CuSbS$_{3}$ [R-3] by r²SCAN+rVV10 => average Bader charge of Cu 0.55 e, average Bader charge of Sb 1.66 e, average Bader charge of S -0.74 e
Zn$_{2}$CdS$_{3}$ [Cc] by r²SCAN + SOC => valence-band spin-orbit splitting Δ$_{SO}$ 0.051 eV, hole-band spin splitting 0.00 meV, SOC-induced conduction-band spin splitting 0.00 meV
GaEr$_{3}$S$_{6}$ [Cmc2$_{1}$] by r²SCAN => average atomic basin volume of erbium from Bader analysis 15.0 Å3, average atomic basin volume of gallium from Bader analysis 12.7 Å3, average atomic basin volume of sulfur from Bader analysis 27.4 Å3
CdMn2I6 [C2/m] by HSE06 => magnitude of the largest Mn magnetic moment within atomic spheres 4.51 μ_B
MnFr$_{3}$Cl$_{5}$ [I4/mcm] by r²SCAN+U+rVV10 => volume magnetization μ$_{0M}$ 0.18 T
C$_{7}$H$_{2}$BrF$_{4}$NO [P-1] by r²SCAN+rVV10 => average atomic basin volume of carbon from Bader analysis 8.4 Å3, average atomic basin volume of hydrogen from Bader analysis 3.9 Å3, average atomic basin volume of oxygen from Bader analysis 16.3 Å3, average atomic basin volume of nitrogen from Bader analysis 12.3 Å3, average atomic basin volume of bromine from Bader analysis 32.3 Å3, average atomic basin volume of fluorine from Bader analysis 14.3 Å3
Al7Te10 [R32] by HSE06 => calculated smallest direct band-gap energy E$_{g}$,dir 2.16 eV, calculated electronic band gap E$_{g}$ with SOC included 2.02 eV, calculated minimum direct band gap with spin-orbit coupling 2.05 eV
Ti4Fe3Ru [P4/mmm] by r²SCAN => shear modulus G 115 GPa, Young's modulus E 293 GPa, ν 0.27, ρ 7.26 g/cm³, K 211 GPa, universal anisotropy 0.42
Cs2PbIBrCl2 [I4mm] by r²SCAN+rVV10 => basal-plane hole effective mass 0.32 m_e
barium peroxide [P2$_{1}$/c] by r²SCAN => m$_{e}$* along c 2.8 m_e, b-axis electron effective mass 3.5 m_e, electron effective mass perpendicular to the bc plane 17 m_e
UFe2Zn20 [Fd-3m] by r²SCAN => volume per atom 14.8 Å^3/atom
Zr$_{2}$HfScAs$_{4}$ [P2/m] by r²SCAN => nearest-neighbour bond length d(Hf–As) 2.70 Å, nearest-neighbour bond length d(Sc–As) 2.71 Å, nearest-neighbour bond length d(Zr–As) 2.73 Å
In$_{2}$MgSr$_{3}$ [P4/mmm] by r²SCAN => Sr 4d projected DOS at the Fermi level (states/eV per Sr atom) 0.58, In 5s projected DOS at the Fermi level (states/eV per In atom) 0.030, In 5p projected DOS at the Fermi level (states/eV per In atom) 0.71
Ru$_{6}$Nb$_{7}$B$_{8}$ [P6/m] by r²SCAN => bulk elastic modulus 291 GPa
Ta8Nb2Al [P-1] by r²SCAN => per-atom electron population of the occupied Ta(5d) states 4.0, Ta 5d-band center vs. E$_{F}$ (occupied states) -1.80 eV, per-atom electron population of the occupied Nb(4d) states 4.3, Nb 4d-band center vs. E$_{F}$ (occupied states) -1.73 eV, per-atom electron population of the occupied Al(3p) states 2.4, Al 3p-band center vs. E$_{F}$ (occupied states) -3.11 eV
Zr$_{2}$LaSi$_{4}$ [Immm] by r²SCAN => heat of formation -0.77 eV atom⁻¹